Within DD-PBE0 on HSE06 geometries, Ge on Al's site next to interstitial H in alpha-Al2O3 (R-3c) (charge +1, spin 1/2, about C1 symmetry, nucleus: O with 1 H at 0.99 Å and 3 Al at 1.90 to 2.08 Å, 2.45 Å from the atom with the most spin) (remark: this charge is never the stable one) is found to have a ¹⁷O Fermi contact term of -87.5 MHz, a ¹⁷O anisotropic hfi parameter (A∥ − a)/2 of -3.21 MHz, a C_Q(¹⁷O) of -4.88 MHz and a local spin population from Voronoi analysis of 0.045 electrons.
Mo on Hf's site in monoclinic HfO2 (P21/c) (charge +1, spin 1/2, about C1 symmetry, nucleus: O with 1 Mo at 1.93 Å and 2 Hf at 2.13 to 2.21 Å, 1.93 Å from the atom with the most spin) was studied in r2SCAN on HSE06 geometries (remark: in a test radical the isotropic part was over 25% off the all-electron value), where its ¹⁷O Fermi contact term equals -2.36 MHz and its ¹⁷O anisotropic hfi parameter (A∥ − a)/2 equals -6.69 MHz.
A substitutional P impurity at the Si site complexed with a native O interstitial in α-quartz SiO2 (charge 0, spin 1/2, about C2 symmetry, nucleus: O with 1 Si at 1.61 Å and 1 P at 1.65 Å, 2.14 Å from the atom with the most spin, mean of 2 alike) was studied in r2SCAN on HSE06 geometries (remark: in a test radical the isotropic part was over 25% off the all-electron value), where its ¹⁷O Fermi contact term equals -24.0 MHz and its ¹⁷O anisotropic hfi parameter (A∥ − a)/2 equals -24.2 MHz.